DFT results

[HSE06] MoCr4Al [F-43m, #216], uniaxial [110] strain of +1.5%: electronic DOS in a window of about ±0.2 eV centered on the Fermi energy = 0.396 states/eV per atom, elastic strain energy = 2.669 meV per atom, σ (uniaxial, tension positive) = 4.333 GPa
[HSEsol] Cs2MoI3Br3 [P-3m1, #164], +1% biaxial strain parallel to (0001): largest local spin magnetic moment μ_spin = 1.786 Bohr magnetons
[PBEsol] Cs5AuO2Se [P4/mmm, #123]: G_Hill = 8.25 GPa, aggregate Young's modulus Y (VRH) = 21.98 GPa, single-crystal elastic constant C11 = 37.80 GPa, single-crystal elastic constant C12 = 8.55 GPa, single-crystal elastic constant C13 = 13.87 GPa
[MACE-MPA-0 (machine-learned potential)] PtNi2CuCo4 [P4mm, #99]: heat of formation = 0.06 eV per atom
[rigid-ion Morse (force field)] Mg6TiO8 [Fm-3m, #225], uniaxial [001] strain of -1%: elastic strain energy = 0.575 meV per atom, σ (uniaxial, tension positive) = -1.804 GPa
[CAM-B3LYP] C10H22 [P-1, #2]: calculated electronic band gap = 11.26 eV
[PET-OMat-S (machine-learned potential)] YTi2Ir2 [I4/mmm]: G_Hill = 36.97 GPa, aggregate Young's modulus Y (VRH) = 102.2 GPa, single-crystal elastic constant C11 = 182.3 GPa, single-crystal elastic constant C12 = 120.1 GPa, single-crystal elastic constant C13 = 121.7 GPa, single-crystal elastic constant C33 = 209.0 GPa
[r2SCAN] CaFeSb2 [P4/nmm], at 3 GPa: average volume per atom = 23.3 Å³/atom
[BEEF-vdW] KNaPH [P3m1, #156], uniaxial [11-20] strain of -1.5%: calculated minimum direct band gap = 1.275 eV
[PET-MAD-S 1.6 (machine-learned potential)] Mg3RuPd2InPb2 [Amm2, #38], at the lattice parameters of Mg3RuPd2InGe2: G_Hill = 48.00 GPa, aggregate Young's modulus Y (VRH) = 131.1 GPa, Poisson's ratio ν_H in the Hill approximation = 0.366, speed of sound (longitudinal, polycrystalline) = 4.740 km s⁻¹, transverse elastic wave velocity in the polycrystal = 2.181 km s⁻¹, Debye temperature derived from elastic moduli = 285.9 K
[PBEsol] hexagonal WC, +1.5% biaxial strain parallel to (11-20): electronic DOS in a window of about ±0.2 eV centered on the Fermi energy = 0.142 states/eV per atom, elastic strain energy = 12.23 meV per atom, ⟨σ_∥⟩ (tension positive) = 13.29 GPa
[PBEsol] Pd6Au5Cd [P2/m, #10]: average distance from the Cd site to its 12 nearest neighbors = 2.821 Å
[optPBE-vdW] C6H4ClN3 [P-1, #2], at 1 gigapascals (remark: doubtful): conduction-band effective mass = 3.59 m0
[MACE-MPA-0 (machine-learned potential)] Fe4Co2PdNi [P4mm, #99] (remark: doubtful: it relaxed to a cell whose proportions differ from the given one's by over 8%): average volume per atom = 12.3 Å³/atom
[vdW-DF-C09] MoPt3Cu2 [P4/mmm, #123], +0.5% biaxial strain parallel to (001): calculated electronic band gap = 0.00 eV
[MVS] WSnSSe3 [Cm]: electronic DOS in a window of about ±0.2 eV centered on the Fermi energy = 0.246 states/eV per atom